First-principles data

Within HSE06, Al on Ge's site next to a vacancy of O in alpha-quartz GeO2 in P3121 (in its lowest form at each charge) (remark: the supercell may bias an open shell's anisotropy; not checked against measurements) is found to have a formation energy relative to the unstrained crystal at -1.5% hydrostatic volume strain, defect charge 0 of 10 meV, a formation energy relative to the unstrained crystal at +1.5% hydrostatic volume strain, defect charge 0 of -14 meV, a strain-induced shift in formation energy under -2% in-plane biaxial strain on (001), charge state q = 0 of 30 meV, a strain-induced shift in formation energy under +2% in-plane biaxial strain on (001), charge state q = 0 of -54 meV, a ΔE_form (-1% strain, uniaxial stress ∥ [100], q = 0, most stable orientation) of -24 meV and a ΔE_form (+1% strain, uniaxial stress ∥ [100], q = 0, most stable orientation) of -39 meV.

The P_Si–V_O complex in zircon-type ZrSiO4 (ground-state configuration in each charge state) was studied in HSE06 (remark: the supercell may bias an open shell's anisotropy; not checked against measurements), where its formation energy relative to the unstrained crystal at -1.5% hydrostatic volume strain, defect charge 0 equals -24 meV, its formation energy relative to the unstrained crystal at +1.5% hydrostatic volume strain, defect charge 0 equals 6 meV, its strain-induced shift in formation energy under -2% in-plane biaxial strain on (001), charge state q = 0 equals -95 meV, its strain-induced shift in formation energy under +2% in-plane biaxial strain on (001), charge state q = 0 equals -16 meV, its ΔE_form (-1% strain, uniaxial stress ∥ [100], q = 0, most stable orientation) equals -25 meV and its ΔE_form (+1% strain, uniaxial stress ∥ [100], q = 0, most stable orientation) equals 3 meV.

Within HSE06, the Si_B–Si_B complex in c-BN (ground-state configuration in each charge state) (remark: the pair may not be bound; not checked against measurements) is found to have a formation energy relative to the unstrained crystal at -1.5% hydrostatic volume strain, charge +2, Fermi energy at the valence band edge of 535 meV, a formation energy relative to the unstrained crystal at +1.5% hydrostatic volume strain, charge +2, Fermi energy at the valence band edge of -519 meV, a formation energy relative to the unstrained crystal at -2% biaxial strain in the (001) plane, most stable orientation, defect charge +2, Fermi energy at the valence band edge of 1317 meV, a formation energy relative to the unstrained crystal at +2% biaxial strain in the (001) plane, most stable orientation, defect charge +2, Fermi energy at the valence band edge of -716 meV, a ΔE_form (-1% strain, uniaxial stress ∥ [110], q = +2, E_F at VBM, most stable orientation) of 381 meV and a ΔE_form (+1% strain, uniaxial stress ∥ [110], q = +2, E_F at VBM, most stable orientation) of -180 meV.

Within HSE06, Li on Ga's site next to S on N's site in wurtzite GaN in P63mc (in its lowest form at each charge) (remark: not checked against measurements) is found to have a formation energy relative to the unstrained crystal at -1.5% hydrostatic volume strain, charge -1, Fermi energy at the valence band edge of 201 meV, a formation energy relative to the unstrained crystal at +1.5% hydrostatic volume strain, charge -1, Fermi energy at the valence band edge of -204 meV, a ΔE_form (-2% biaxial strain, (001) plane, q = -1, E_F at VBM) of 314 meV, a ΔE_form (+2% biaxial strain, (001) plane, q = -1, E_F at VBM) of -502 meV, a ΔE_form (-1% strain, uniaxial stress ∥ [100], q = -1, E_F at VBM, most stable orientation) of 15 meV and a ΔE_form (+1% strain, uniaxial stress ∥ [100], q = -1, E_F at VBM, most stable orientation) of -104 meV.